Task: estimate the HSE06 result for the (110) Ag3Zn2F8 surface (C2/m) (slab thickness = 11.1 Å) (remark: doubtful: it includes the strain energy of another functional's geometry).
Answer: surface energy per unit area 0.06 J/m^2

Task: estimate the WC result for the (100) CaFeNiSi2 surface (I-4m2) (slab thickness = 11.6 Å) (remark: doubtful: it includes the strain energy of another functional's geometry).
Answer: surface energy per unit area 1.94 J/m^2

Q: What does PBEsol give for the (100) MgLaZn2In surface (I-4m2) (slab thickness = 6.6 Å)?
A: The surface energy per unit area is 1.14 J/m^2.

Task: estimate the PET-MAD-S 1.6 (machine-learned potential) result for the (11-20) HfZrNb2N4 surface (P3m1) (slab thickness = 6.1 Å).
Answer: surface energy per unit area 2.67 J/m^2

Q: What does PBEsol give for the (100) YScIn2N4 surface (I-4m2) (slab thickness = 9.4 Å)?
A: The surface energy per unit area is 0.94 J/m^2.

Q: What does PBEsol give for the (10-10) Na3Sr3Sb2Bi surface (P-62m) (slab thickness = 21.3 Å)?
A: The surface energy per unit area is 0.65 J/m^2.

Task: estimate the PBEsol result for the (11-20) Mg2CdZn2Se5 surface (R3m) (slab thickness = 4.1 Å).
Answer: surface energy per unit area 0.34 J/m^2

Q: What does r2SCAN+SOC give for the (100) TiPt5 surface (Cmmm) (slab thickness = 5.8 Å)?
A: The surface energy per unit area is 2.34 J/m^2.

Task: estimate the PET-OMat-S (machine-learned potential) result for the (100) MnNi2Zn surface (I4/mmm) (slab thickness = 7.5 Å).
Answer: surface energy per unit area 1.89 J/m^2

Task: estimate the r2SCAN result for the (001) Ta3WRu2 surface (Imma) (slab thickness = 20.1 Å).
Answer: surface energy per unit area 2.97 J/m^2

Q: What does PBEsol give for the (10-10) surface of BaCoO2 (P3121) (16.4 Å film)?
A: The surface energy per unit area is 0.77 J/m^2.

Task: estimate the HSE06 result for the (100) SrPt2InSb surface (P2_1/m) (slab thickness = 9.4 Å) (remark: doubtful: it includes the strain energy of another functional's geometry).
Answer: surface energy per unit area 0.75 J/m^2